Simulation summary

- CuAl2-type In₂Cu, +1.5% shear strain between [001] and [100]: GGA-PBEsol density of electronic states g(E) within roughly 0.2 eV on either side of the Fermi level 0.377 states/eV per atom, strain energy per atom 0.223 meV atom⁻¹, σ_shear 0.310 GPa
- lanthanum yttrium oxide (LaYO₃) (space group P3̄m1), +2% uniaxial strain along [0001], other dimensions held: r2SCAN meta-GGA average nearest-neighbor distance ⟨dNN⟩ 2.356 Å, shortest La–neighbor distance in the first coordination shell 2.311 Å, longest La–neighbour distance in the first coordination sphere 2.707 Å